First-principles data

Calculations on SnPtS3Se (P3m1) (-1.6% biaxial strain in the (0001) plane) with HSE06 yield a calculated lowest direct bandgap of 2.112 eV. With HSE06@PBE, we obtain for rhombohedral PbSi5N8 (R-3m) a calculated lowest direct bandgap of 2.315 eV. Calculations on monoclinic Al5InAs6 (Cm) (keeping the InGa5As6 lattice) with HSE06@PBE yield a calculated lowest direct bandgap of 2.298 eV. With HSEsol, we obtain for tetragonal CdSnO2 (P4/nmm) (under 2 GPa pressure) a calculated lowest direct bandgap of 1.883 eV. Calculations on monoclinic AlBN2 (Cm) (+0.5% (001) biaxial strain) with HSE06@PBE yield a calculated lowest direct bandgap of 4.052 eV. Calculations on ellisite (Tl3AsS3) with TPSS yield a calculated lowest direct bandgap of 1.000 eV. Calculations on monoclinic Al6P2As3Sb (Cm) (uniaxially strained by +1.6% along [001]) with PBE+D3(BJ) yield a calculated lowest direct bandgap of 1.339 eV. With r²SCAN+rVV10, we obtain for trigonal MgGa2H8 (P-3m1) a calculated lowest direct bandgap of 4.625 eV. With LDA, we obtain for cubic Ba2HfTiO6 (Fm-3m) a calculated lowest direct bandgap of 2.403 eV. Calculations on monoclinic MgSnSi2O7 (C2) with HSE06@PBE yield a calculated lowest direct bandgap of 5.133 eV. With LDA, we obtain for trigonal BiSb5Te6 (P3m1) (remark: doubtful: the gap is so narrow that the bands may be crossed or inverted) a calculated lowest direct bandgap of 0.027 eV. Calculations on InGaAlN3 (Cm) with HSE06@PBE yield a calculated lowest direct bandgap of 2.223 eV. Calculations on monoclinic Cd4SnSiO8 (P2/m) with AM05 yield a calculated lowest direct bandgap of 0.615 eV. Calculations on rhombohedral GeSi13 (R3m) with GFN1-xTB (tight binding) yield a calculated lowest direct bandgap of 1.071 eV. With PBE0@PBE, we obtain for 10H-SiC (P3m1) (under 15 GPa pressure) a calculated lowest direct bandgap of 4.837 eV. In experiments on SiC (3C, F-43m) at ambient pressure, the smallest direct gap is 6.0 eV (298 K). Calculations on CdHgS2 (P3m1) with GW (G0W0 from PBE) yield a calculated lowest direct bandgap of 0.721 eV.